InIr4Sc3 in Im-3m, (211) face
functional: r²SCAN
surface energy σ: 2.11 J/m2

NiLiPO4 in Cmcm, (111) face
functional: r2SCAN+U
surface energy σ: 0.91 J/m2

CdHgCs2Br6 in Fm-3m, (311) face
functional: r²SCAN
remark: perhaps lowered by a distortion
surface energy σ: 0.13 J/m2

Cu2ZnGaSi2P3S3 in P31, (11-20) surface
functional: r2SCAN+rVV10
remark: may be polar
surface energy σ: 0.99 J/m2

PtCo4 in I4/m, (231) face
functional: r²SCAN
surface energy σ: 2.21 J/m2

La2O2Te in I4/mmm, (001) face
functional: r²SCAN
surface energy σ: 0.70 J/m2

Zn4Pt in I4/m, (231) face
functional: r²SCAN
surface energy σ: 1.07 J/m2

BeSiP2 in P-4m2, (112) face
functional: r²SCAN
surface energy σ: 1.21 J/m2

Sc4Y2SiS5 in Cmmm, (100) face
functional: r²SCAN
surface energy σ: 0.61 J/m2

ZnGeP2 in Pna21, (320) face
functional: r²SCAN
remark: may be polar
surface energy σ: 0.85 J/m2

Cd3Zn5Br16 in P2/m, (10-1) surface
functional: r2SCAN+rVV10
surface energy σ: 0.17 J/m2

K2InGaSn4 in P21, (30-1) surface
functional: r2SCAN+rVV10
surface energy σ: 0.61 J/m2